Computed values

1. Nb diffusion along the Σ5 (210)[001] symmetric tilt grain boundary in fcc Rh: RPBE (remark: the same calculation in r2SCAN missed its lab check) migration energy of the Nb–vacancy pair on Rh sites along [001] 1.09 eV, migration energy of the Nb–vacancy pair on Rh sites along [1-20] 1.33 eV, Em(Nb_i) along [001], interstitial or interstitialcy 1.12 eV, Em(Nb_i) along [1-20], interstitial or interstitialcy 1.37 eV